Computed values

| Compound | Symmetry | System | measured | Method | Remark | Result |
|---|---|---|---|---|---|---|
| SbO(AsO4) | P212121 | - | - | an optimally tuned hybrid (PBE-based) | - | tuned SR EXX fraction 26.4 %; Wannier spread Ω of the orbital used for tuning 0.85 Å² |
| alpha-copper(II) orthovanadate | - | - | - | r²SCAN+U | - | calculated E_g (Li-filled) 0.39 eV |
| tetragonal gallium antimonide (GaSb) | I4/mmm, #139 | - | GaSb (F-43m): cohesive energy 2.96 eV per atom (heats of formation); GaSb (sphalerite, F-43m): density 5.619 g/cm³ | r²SCAN+rVV10 | - | mass per unit volume 6.82 g/cm³; signed distance to the hull of all other phases (positive above) 274 meV per atom; cohesive energy E_c 2.85 eV atom⁻¹; N(E_F) 0.48 per eV per atom |
| Ca2Ga3 | Cmcm | - | - | r2SCAN meta-GGA | - | bulk modulus B 44 GPa |
| cubic NiSnS (nickel tin sulfide) | P213, #198 | - | - | r²SCAN+rVV10 | - | mass per unit volume 6.91 g/cm³; signed distance to the hull of all other phases (positive above) -22 meV per atom; cohesive energy E_c 4.28 eV atom⁻¹; N(E_F) 0.11 per eV per atom |
| tetragonal Zr4N5 (zirconium nitride) | I4/m, #87 | - | - | r2SCAN meta-GGA | - | bulk modulus B 211 GPa |
| monoclinic MnSnP2O8 | P21/m, #11 | ion: Li, by: interstitial, directions: 1 | - | a learned potential (on structures that it relaxed and DFT didn't) | - | MLFF-predicted migration energy E_m of Li_i along the easiest route 0.27 eV |
| monoclinic Sb2N5F11 | C2/c, #15 | - | - | r²SCAN+rVV10 | - | magnetic moment 0.00 μB/atom |
| Zr2RuGa3 | P63/mmc | - | - | r²SCAN+rVV10 | - | site magnetic moment (max.) 0.23 Bohr magnetons; saturation magnetic polarisation J_s 0.09 T; absolute DOS spin polarization at E_F 52 %; energy of the lowest non-ferromagnetic order relative to the ferromagnetic state 7 meV per magnetic atom |
| tetragonal Sc-Mg-In compound Sc3MgIn4 | I4/mmm, #139 | - | - | r2SCAN meta-GGA | - | elongation of the Wulff polyhedron 1.16; ECS flatness 1; surface energy weighted by Wulff facet area fractions 1.04 J/m^2; formation energy ΔE_f for a 5 nm crystallite -0.289 eV atom⁻¹; sphericity of the Wulff shape 0.94 |
| tetragonal HfTi4N5 (hafnium titanium nitride) | I4/m, #87 | (001)-oriented surface, sites: 1 | - | RPA, on RPBE's structures | - | RPA adsorption energy of CO -0.41 eV |
| orthorhombic Hg2SiO4 | Pbcn, #60 | - | - | r²SCAN+D4 | - | heat of formation -1.53 eV atom⁻¹ |
| rhombohedral Al3O3N | R-3m, #166 | - | - | r²SCAN+rVV10 | - | atomic volume 9.0 Å³/atom |
| L12 Pd3Y(111) | - | - | - | RPBE | - | non-dissociative O2 adsorption energy with the RPBE functional -1.55 eV |
| monoclinic OsIn31Te16S32(10-1) | Cm, #8 | - | - | r²SCAN+rVV10 | - | surface energy per unit area 0.54 J/m^2 |
| orthorhombic osmium disulfide (OsS2) | Pnnm, #58 | (100)-oriented surface | - | r2SCAN meta-GGA | - | surface energy per unit area 1.66 J/m^2 |
| monoclinic SnCdCu2Te2S2(31-1) | C2, #5 | - | - | r²SCAN+rVV10 | may be polar | surface energy per unit area 0.52 J/m^2 |
| 1T-platinum ditelluride | - | - | density 9.8 g/cm³ (CdI2 type, single crystal, slightly Pt-deficient, trace S, hydrostatic weighing) | r²SCAN+rVV10 | - | mass per unit volume 9.95 g/cm³; signed distance to the hull of all other phases (positive above) -80 meV per atom; cohesive energy E_c 4.10 eV atom⁻¹; N(E_F) 0.41 per eV per atom |
| cubic Ti15NbN16 (titanium niobium nitride) | Im-3m, #229 | dilute solid solution of niobium | - | r2SCAN meta-GGA | - | enthalpy of solution of the dopant -1.21 eV; dopant solution energy at the solubility limit 0.42 eV; dopant relaxation volume 2.8 Å3; dopant–vacancy binding energy 0.14 eV |
| Zn2AlO2N | Cmc21 | - | - | evGW0 from r²SCAN | - | lowest direct quasiparticle bandgap at the evGW₀ level 4.21 eV |
| orthorhombic Lu-Pt compound Lu2Pt | Pnma, #62 | - | - | r2SCAN meta-GGA | - | magnetic moment 0.00 μB/atom |
| rhombohedral Sc2MgO (scandium magnesium oxide) | R-3m, #166 | (10-17)-oriented surface | - | DFT (PBEsol) | - | electron work function 3.22 eV |
| alpha-neodymium metaborate | - | - | - | HSE06 hybrid DFT | 4f levels left out | calculated minimum vertical gap between the valence and conduction bands 7.45 eV; calculated energy gap including spin-orbit interaction 7.37 eV |
| Cu2Ge3O8 | C2/m | (100) surface | - | RPBE | on (100), nearest to Cu and O | DFT-RPBE H2 dissociation barrier starting from the gas-phase molecule 0.76 eV; RPBE transition-state energy for H2 dissociation 0.76 eV |
| MnRh2O4 | Fd-3m | - | - | r²SCAN+U | - | atomic volume 11.5 Å³/atom |
| monoclinic CaAs2P | C2/m, #12 | - | - | r2SCAN meta-GGA | - | surface energy weighted by Wulff facet area fractions 0.55 J/m^2; fractional area of the dominant set of symmetry-equivalent faces on the Wulff polyhedron 40 %; ECS flatness 1.43; elongation of the Wulff polyhedron 1.11; sphericity of the Wulff shape 0.87; formation energy ΔE_f for a 5 nm crystallite -0.589 eV atom⁻¹ |
| monoclinic Mg-Tl compound Mg8Tl | C2/m, #12 | - | - | r2SCAN meta-GGA | - | heat of formation -0.02 eV atom⁻¹ |
| monoclinic La-Cu-Al compound La2Cu7Al3 | P2/m, #10 | - | - | r²SCAN, from the Fermi surface | - | directionally averaged Drude plasma energy 4.36 eV |
| orthorhombic CaY2O4 (calcium yttrium oxide) | Pnma, #62 | (001)-oriented surface | - | r2SCAN meta-GGA | - | VBM depth below vacuum 6.03 eV |
| orthorhombic SrNi2P4 (strontium nickel phosphide) | Fddd, #70 | - | - | r2SCAN meta-GGA | - | shear modulus G 56 GPa; elastic modulus (E) 144 GPa |
| SrMnSb2 | P4/nmm | - | - | r²SCAN+rVV10 | - | magnetic moment 0.00 μB/atom |
| tetragonal Ni5GeP(101) | P4/mmm, #123 | no spin | - | r2SCAN meta-GGA | - | electron work function 4.26 eV |